Crystal & Space group & System & Theory & Result \\
\hline
MnAs2O4 & P2_1/c, no. 14 & - & r²SCAN+U+rVV10 & D_calc 4.26 g cm⁻³; energy above the lowest-energy combination of other phases -26 meV per atom \\
K2PbSnI2Cl4 & P2_1/c, no. 14 & - & r²SCAN+rVV10 & average volume per atom 34.4 Å^3/atom \\
CsCl-type FeRh & - & (211) surface plane & r²SCAN & surface energy σ 2.34 J/m² \\
TiNiRh2 & Cmcm, no. 63 & neutral titanium-site vacancy & r²SCAN & M_tot(with vacancy) − M_tot(pristine) 1.6 Bohr magnetons \\